HSE06 + Boltzmann transport with a constant relaxation time gives AgSbTe2 [P4/mmm, no. 123] (structure optimized with r2SCAN) (remark: the same calculation in r2SCAN missed its lab check on Hall coefficients for a constant mean free path; without dispersion, so weakly bound layers or chains may lie too far apart; the lattice has imaginary phonons at 295 K in one or more functionals; the mean Hall coefficient's sign depends on the scattering that is assumed; may not be converged) an ordinary low-field Hall coefficient R_H for B ∥ a at 295 K (negative for electrons) of -1.57 ×10⁻¹⁰ m³/C, an ordinary weak-field Hall coefficient at 295 K with the field along the c axis (negative for electron-like carriers) of -2.22 ×10⁻¹⁰ m³/C and a direction-averaged initial slope dρ_H/dB of the ordinary Hall resistivity at 295 K (negative if electron-like) of -1.79 ×10⁻¹⁰ m³/C.